Formula	Space group	Theory	Enthalpy of formation [eV/atom]
lithium antimonide (Li3Sb)	Fm-3m	r2SCAN	-0.73
SmRhZn	Pnma	r2SCAN	-0.73
In2AsSe	P4/mmm	r2SCAN	-0.41
LaSi3N5	P212121	r2SCAN+rVV10	-1.54
strontium lanthanum gallium oxide (SrLaGaO4)	P212121	r2SCAN	-2.99
rhodium tin antimonide (Rh4SnSb)	Cmcm	r2SCAN	-0.34
lithium nickel vanadium oxide (LiNiVO4)	Imma	r2SCAN+U	-2.13
CaYCu4Si4	P4/mmm	r2SCAN	-0.53